Cu$_{2}$AlBSe$_{4}$ [I-4, no. 82] by DFT-PBEsol → bulk modulus 86 GPa
In$_{2}$B$_{2}$P$_{3}$As [P-4m2, no. 115] by DFT-PBEsol → atomic volume 18 Å³ per atom
MoIr$_{2}$Al [P4/mmm, no. 123] by PBEsol+DMFT → largest lasting magnetic moment of any d shell in the paramagnetic regime 0.088 μB, largest instantaneous d-shell magnetic moment 1.765 μB, QP mass enhancement 1.073
AgHg$_{2}$InTe$_{2}$Se$_{2}$ [Fmm2, no. 42] by LC-ωPBE → atomic volume 30 Å³ per atom
ordered Mg$_{0.2}$Zn$_{0.8}$Se$_{0.2}$Te$_{0.8}$ [Imm2, no. 44], -1.2% uniaxial strain along [001] by DFT-r2SCAN → maximum first-shell bond length around zinc 2.644 Å, average transverse strain 0.440 %
Nb$_{2}$W [I4/mmm, no. 139] by PET-OMat-S (machine-learned potential) → formation energy 0.0 eV atom⁻¹
ZnAt2 [P-3m1] by rVV10 → Γ-point frequency of the computational cell's topmost phonon branch 134.4 cm-1
Ca$_{2}$MgAl$_{3}$ [R-3m, no. 166] by DFT-r2SCAN → formation energy -0.3 eV atom⁻¹
Ti$_{6}$In$_{2}$N [P-3m1, no. 164], on the lattice of Ti6Al2N by HSE12s → average DOS within approximately ±0.2 eV of the Fermi level 0.820 states/eV per atom
Cd$_{2}$SnSSe$_{2}$ [P3m1, no. 156] by LAK → hole effective mass (harmonic mean over directions) 0.621 mₑ
Zr$_{3}$MoSi$_{2}$ [Cmmm, no. 65] by DFT-r2SCAN → density 6.549 g/cm³, avg. NN distance r$_{NN}$ 2.811 Å, lattice parameter a 4.410 Å, lattice parameter b 13.23 Å, lattice parameter c 3.701 Å, mean bond length between the Zr site and its 12 nearest neighbours 2.962 Å
ReFe2Ni [P4/mmm], at 2.5 GPa by SOGGA (remark: doubtful: it relaxed to a cell whose proportions differ from the given one's by over 8%) → lowest zone-center optical phonon frequency (negative if imaginary) 112.6 cm-1
Be$_{2}$Al$_{2}$Si$_{2}$P$_{5}$N [P1, no. 1] by DFT-PBEsol → atomic volume 16 Å³ per atom
SnSi9 [Imm2], on the lattice of GeSi9 by MS-B86bl → calculated minimum direct band gap 0.432 eV
TiW2Mo2C5 [P3m1] by DFT-PBEsol → average DOS within approximately ±0.2 eV of the Fermi level 0.357 states/eV per atom, spin polarization ratio near the Fermi energy 16.34 %, Voigt–Reuss–Hill shear modulus 203.7 GPa, VRH-averaged elastic modulus E 511.7 GPa, C$_{11}$ 618.2 GPa, C$_{12}$ 210.3 GPa
Ba$_{6}$NaCd$_{2}$In$_{3}$ [Immm, no. 71] by r2SCAN+SOC → average DOS within approximately ±0.4 eV of the Fermi level 0.782 states/eV per atom
PSF$_{3}$ [Pmn2$_{1}$, no. 31], at 1 GPa by PET-MAD-S 1.6+D3(BJ) (machine-learned potential) → lowest zone-center optical phonon frequency (negative if imaginary) 53.38 cm-1
TiNbMo$_{2}$O$_{6}$ [R3, no. 146] by DFT-r2SCAN → atomic volume 11 Å³ per atom
Li2BiIO6 [Fm-3m] by DFT (LDA) → atomic volume 14 Å³ per atom
Lu$_{2}$Se$_{3}$ [C2/m, no. 12] by ωB97X → calculated band gap E$_{g}$ 6.4 eV
CdSbO2I [P21/m] by AM05+U → hole effective mass (harmonic mean over directions) 0.830 mₑ
Ag$_{2}$ZnCl$_{4}$ [I-42m, no. 121] by DFT (LDA) (remark: doubtful: it relaxed to a cell whose proportions differ from the given one's by over 8%) → atomic volume 23 Å³ per atom
TaAu [P4/nmm, no. 129], -2.4% uniaxial strain along [100] by DFT-r2SCAN → lattice parameter c 8.606 Å, density 17.98 g/cm³, avg. NN distance r$_{NN}$ 2.807 Å, distance from gold to the closest atom in its first coordination shell 2.807 Å, maximum first-shell bond length around gold 3.009 Å, average transverse strain 0.808 %
Ca$_{2}$Rh$_{3}$Li [R-3m, no. 166] by PBEsol+SOC → average DOS within approximately ±0.2 eV of the Fermi level 0.883 states/eV per atom, largest on-site spin moment 0.221 μB, maximum magnitude of the site-projected orbital moment 0.011 μB
CaRuPdIn [F-43m, no. 216] by DFT-PBEsol → C$_{44}$ 61.13 GPa, ν$_{H}$ 0.318, longitudinal sound velocity v$_{l}$ (polycrystalline) 4.585 km s⁻¹, transverse acoustic velocity v$_{T}$ in polycrystalline form 2.369 km s⁻¹, Debye temperature Θ$_{D}$ from the average sound velocity 303.2 K
MnIrGa [I4mm, no. 107], on the lattice of MnCoGa by DFT-r2SCAN → magnetic moment 1.4 Bohr magnetons per atom
RbVCl$_{3}$ [P6$_{3}$/mmc, no. 194] by DFT-r2SCAN (remark: not the ground state; doubtful: the run may have ended in a false, metastable or unconverged electronic or spin state) → magnetic moment 0.5 Bohr magnetons per atom
Nb$_{2}$VMn$_{3}$ [P4/mmm, no. 123], +2% biaxial strain in the (110) plane by MACE-MPA-0 (machine-learned potential) → atomic volume 14 Å³ per atom
ordered PtCdS$_{0.5}$Se$_{1.5}$ [R3m, no. 160] by DFT-r2SCAN → atomic volume 20 Å³ per atom
orthorhombic SrCuO$_{2}$, at 2.5 GPa by PET-MAD-S 1.6 (machine-learned potential) → lowest zone-center optical phonon frequency (negative if imaginary) 79.77 cm-1
CuInSe$_{2}$ [P-4m2, no. 115], -1.5% biaxial strain in the (001) plane by PET-OMAD-S+D3(BJ) (machine-learned potential) → mean κ$_{lat}$ (T = 300 K) 4.988 W/m-K, phonon thermal conductivity κ$_{ph}$ in the plane normal to c at 300 K 5.227 W/m-K, c-axis κ$_{lat}$ at 300 K 4.509 W/m-K, κ$_{l}$,avg (300 K, no isotope scattering) 5.037 W/m-K [lab value: unstrained CuInSe2 (I-42d): thermal conductivity = 0.086 W/(cm K) (273 K); unstrained CuInSe2 (chalcopyrite, I-42d): thermal conductivity = 0.086 W/(cm K)]
LaNiAl$_{4}$Ge$_{2}$ [R-3m, no. 166], +2% biaxial strain in the (0001) plane by DFT-r2SCAN → lattice parameter a 4.205 Å, lattice parameter c 31.44 Å, density 4.665 g/cm³, avg. NN distance r$_{NN}$ 2.557 Å, distance from germanium to the closest atom in its first coordination shell 2.610 Å, maximum first-shell bond length around germanium 3.087 Å